compound & system & method & remark & result \\
\hline
corundum (aluminum oxide) & vacant O site next to Al-site Hf, charge +1, atom: O with 3 Al at 1.86 to 1.99 Å and 1 Hf at 1.99 Å, 2.0 Å from the defect & r²SCAN & the vacancy's electrons may be shared out unevenly & QTAIM atomic charge of O in the ground state -1.54 e; Bader charge difference Δq of O (defective minus pristine crystal) 0.13 e \\
hydroxylated hexagonal La$_2$O$_3$(0001) (10.0 OH/nm²) & O atom (in CHO2; bonded to C, and to 2 La of the surface; accepting an H bond from O) of the adsorbed product of the step OH* + HCOOH → O2CH* + H2O, coverage 0.83 per nm² & r2SCAN on r2SCAN+rVV10 geometries & one of several forms of this termination; the surface is metastable, as it has a lower form; the product may have lower forms; a little less sure, as it converged slowly & Bader atomic charge q(O) in the core-hole final state, hole charge counted -0.75 e; ΔN$_{Bader}$ of the adsorbate (core-hole state minus ground state, overestimates charge transfer) 0.16 \\